Simulation summary

Q: What does r²SCAN give for Sc3AsTe2 (C2/c, No. 15)?
A: The ΔE_f is -1.44 eV per atom.

Q: What does HSE give for the (010) facet of Pb2SeTe (C2/m, No. 12) (film thickness 11.1 Å)?
A: The average nearest-neighbour interatomic distance is 2.998 Å, the film thickness t from the outermost nuclear positions is 9.245 Å and the minimum interatomic distance is 2.909 Å.

Task: estimate the GGA-PBEsol result for ScTe4 (P4/mcc, No. 124).
Answer: ΔE_f -0.59 eV per atom

Q: What does r²SCAN give for the (101) facet of Hf5N4 (I4/m, No. 87) (film thickness 11.5 Å)?
A: The vacuum work function is 3.29 eV.